Within r2SCAN+rVV10, the (10-12) facet of In2Se3 in #164 (outermost layer Se, subsurface In) is found to have an outward displacement of the outermost Se atoms relative to the slab centre of 0.12 Å.

Within r2SCAN+rVV10, the (100) facet of Ba2Ca2Bi2O in #139 (outermost layer Ba2Ca2Bi2O, subsurface Ba2Ca2Bi2O) is found to have an outward displacement of the outermost Ba atoms relative to the slab centre of -0.02 Å, an outward displacement of the outermost Bi atoms relative to the slab centre of -0.04 Å and an outward displacement of the outermost O atoms relative to the slab centre of -0.23 Å.

Within r2SCAN meta-GGA, the (011) facet of Cu2TiS4 in #74 (outermost layer half a layer of CuTi2, subsurface 3 S) is found to have an outward displacement of the outermost Cu atoms relative to the slab centre of -1.27 Å and an outward displacement of the outermost Ti atoms relative to the slab centre of -2.05 Å.

The (100) facet of MgAg2Ga in #225 (outermost layer half a layer of Ag, subsurface MgGa) was studied in r2SCAN meta-GGA, where its outward displacement of the outermost Ag atoms relative to the slab centre equals -0.32 Å.

The (10-10) surface of CaCd2P2 in P-3m1 (ending in half a plane of Ca over CdP) was studied in r2SCAN meta-GGA, where its outward displacement of the outermost Ca atoms relative to the slab centre equals -0.38 Å.

The (10-110) facet of Ba2CaB6O12 in #167 (outermost layer O, subsurface O and O) was studied in r2SCAN meta-GGA, where its outward displacement of the outermost O atoms relative to the slab centre equals -0.39 Å.

Within r2SCAN meta-GGA, the (100) surface of MgIr2O6 in P42/mnm (ending in 3 O over MgIr2) is found to have an outward displacement of the outermost O atoms relative to the slab centre of 0.14 Å.

The (010) surface of CaRh2B2 in Fddd (ending in B over CaRh2) was studied in r2SCAN meta-GGA, where its outward displacement of the outermost B atoms relative to the slab centre equals -0.26 Å.